Calculated properties

According to PBEsol, monoclinic Mg2Ge2P3Bi [No. 5] (remark: doubtful) has an ε_∞ (isotropic average) of 13.22 and a directionally averaged long-wavelength refractive index of 3.636.
At the PBEsol level, monoclinic Mg4ZnHgO6 [No. 12] shows an ε_∞ (isotropic average) of 4.627 and a directionally averaged long-wavelength refractive index of 2.151.
At the AM05 level, cubic GaSbO4 [No. 216] shows an ε_∞ (isotropic average) of 2.518, a directionally averaged long-wavelength refractive index of 1.587 and a birefringence (n_e − n_o) of 0.000.
At the PBEsol level, cubic NbCoSi [No. 216] (remark: doubtful) shows an ε_∞ (isotropic average) of 22.53 and a directionally averaged long-wavelength refractive index of 4.747.
According to PBEsol, tetragonal Cs2SrSnTe4 [No. 121] (remark: doubtful) has an ε_∞ (isotropic average) of 6.412 and a directionally averaged long-wavelength refractive index of 2.532.
At the PBEsol level, monoclinic SrTa2S5O [No. 8] (+2% uniaxial strain along [001], other dimensions held) (remark: doubtful) shows an ε_∞ (isotropic average) of 8.447 and a directionally averaged long-wavelength refractive index of 2.906.
According to PBEsol+D3(BJ), KAuSe2 [P4/mbm] (remark: doubtful) has an ε_∞ (isotropic average) of 8.055 and a directionally averaged long-wavelength refractive index of 2.838.
According to LDA, Sr3AsFBr2 [P4/mmm] has an ε_∞ (isotropic average) of 4.639 and a directionally averaged long-wavelength refractive index of 2.154.